1. hexagonal perovskite RbNiCl3, +2% uniaxial strain along [0001]: r²SCAN total magnetic moment per atom 0.40 μ_B/atom
2. Heusler MnNi2Ge [Fm-3m]: GGA-PBEsol total magnetic moment per atom 0.95 μ_B/atom
3. CsNa3V2F12 [P-4m2, no. 115]: PBE+U total magnetic moment per atom 0.11 μ_B/atom
4. V2AsO5 [I41/amd, no. 141]: PBE+U total magnetic moment per atom 0.62 μ_B/atom
5. Fe2SSe [C222, no. 21]: GGA-PBE total magnetic moment per atom 0.00 μ_B/atom
6. Co [Fm-3m, no. 225]: GGA-PBEsol total magnetic moment per atom 1.61 μ_B/atom; vs measured: saturation moment per atom 1.7 μB (fcc, bulk phase value)
7. BiFeVO5 [P-1, no. 2]: PBE+U total magnetic moment per atom 0.50 μ_B/atom
8. NaFeSn3O8 [Cm, no. 8]: PBE+U total magnetic moment per atom 0.00 μ_B/atom